the ullmannite-type PdSbS (001) surface (thickness t = 9.4 Å) was studied in DFT-r2SCAN, where its calculated Eg equals 0.0 eV.
orthorhombic Si₂CGe in Pmn2₁, No. 31 was studied in DFT-PBE, where its a-axis lattice constant equals 3.541 angstrom, its unit cell dimension b equals 7.170 angstrom, its c-axis length equals 4.993 angstrom, its D_calc equals 3.688 g/cm^3, its average nearest-neighbor distance equals 2.032 angstrom and its average distance from Ge to its 3 nearest neighbors equals 2.080 angstrom.
Within PW91, neutral antisite Li on the Si sublattice in α-LiSiNO (32-atom cell, μi = μi(pure element)) (remark: doubtful: it includes the strain energy of another functional's geometry) is found to have a formation energy E_f of 8.9 eV.
The (100) surface of MnP-type NiSi in Pnma (7.7 Å film) was studied in DFT-PBEsol, where its WF equals 4.9 eV. In experiments on NiSi (Pnma), the work function is 4.7 eV.
The (111) surface of NaTl-type LiCd in Fd-3m (3.8 Å film) was studied in BLYP, where its WF equals 3.3 eV.
Within PBE+D3(BJ), substitutional Br on the Se site (site 2 of 2) in trigonal Al₄TeSe₂S in P3m1, No. 156 (1 out of 8) (remark: doubtful: the moment doesn't fit the electron count, so bands are partly filled on this k-mesh) is found to have a net μ_spin per cell of 0.779 Bohr magnetons and a highest spin magnetic moment among all atomic sites of 0.040 Bohr magnetons.
Substitutional Sn on the Si site in hexagonal LaCuSi in P6₃/mmc, No. 194 (1 out of 8) was studied in DFT-PBEsol, where its a-axis lattice constant equals 4.239 angstrom, its c-axis length equals 8.161 angstrom, its mean distance between the dopant and its 3 nearest neighbours equals 2.582 angstrom and its relative change in mean atomic volume equals 2.124 %.
rhombohedral MgPbSSe in R3m, No. 160 was studied in DFT (LDA), where its elastic modulus C13 equals 48.96 GPa, its elastic modulus C33 equals 108.6 GPa and its elastic modulus C44 equals 46.87 GPa.